First-principles data

crystal, space group, case, method, remark, specific surface energy [J/m²], expt.
rhombohedral PtAgCu3, R3m, "(11-20) surface, d_slab = 6.8 Å", DFT-PBE, -, 1.38, -
cubic Ag3Pd, Pm-3m, "(111) surface, d_slab = 7.1 Å", MACE-MPA-0 (machine-learned potential), -, 0.84, -
tetragonal RuNiAl2, P4/mmm, "(110) surface, d_slab = 6.3 Å", DFT-PBE, doubtful: it includes the strain energy of another functional's geometry, 1.90, -
monoclinic MgZnO2, C2/m, "(010) surface, d_slab = 6.0 Å", vdW-DF-cx, doubtful: it includes the strain energy of another functional's geometry, 2.28, -
hcp In, -, "(0001) surface, d_slab = 10.5 Å", PET-OMat-S (machine-learned potential), -, 0.25, "In (phase not stated): mean surface energy = 0.674 J/m² (high temperature, printed temperature unit doubtful)"
trigonal Cu2Al3, P-3m1, "(0001) surface, d_slab = 15.0 Å", EAM (force field), -, 0.99, -
orthorhombic Ga3N2As, Imm2, "(100) surface, d_slab = 5.1 Å", DFT-PBEsol, -, 1.03, -
PdNi, R-3m, "(10-10) surface, 6.1 Å film", MEAM (force field), -, 1.53, -
orthorhombic PdNiSi2, Pmn21, "(010) surface, d_slab = 16.1 Å", DFT-PBE, -, 1.67, -
hcp Fe, -, "(0001) surface, d_slab = 5.8 Å", EAM (force field), -, 2.27, Fe (phase not stated): mean surface energy = 1.95 J/m² (solid-vapor surface)
FeB-type TiSi, -, "(001) surface, d_slab = 19.9 Å", DFT-r2SCAN, doubtful: it includes the strain energy of another functional's geometry, 2.58, -
orthorhombic NaLiAl2Se4, C2221, "(110) surface, d_slab = 13.2 Å", r2SCAN+rVV10, doubtful: it includes the strain energy of another functional's geometry, 0.40, -